Calculated properties

Compound	Symmetry	Theory	Result
Mo2CuF8	P2/m	r²SCAN+U	net magnetic moment 0.45 μB/atom
ReFeAcSrO6	P4/mmm	r²SCAN+U	volume 12.8 Å³/atom
CaB2C2	Cmce	r²SCAN+rVV10	shear modulus 89 GPa; Young's modulus 219 GPa
orthorhombic lanthanum orthoferrite	-	r²SCAN+U	largest altermagnetic splitting 0.09 eV; mean altermagnetic splitting 0.012 eV; lead of the best altermagnetic order over the best other 33.1 meV per magnetic atom
GaAuPdSc	F-43m	revTPSS	bulk modulus 137 GPa
Zn5O4	Pmc21	r2SCAN	density 5.87 g/cm³; energy above competing phases 28 meV/atom; cohesive energy 3.51 eV/atom; states at Fermi level 0.04 per eV per atom
IrIn2O5	C2/c	r2SCAN	formation energy -1.40 eV/atom
SnPb2RbCs3Si	Cc	r²SCAN+rVV10	bulk modulus 13 GPa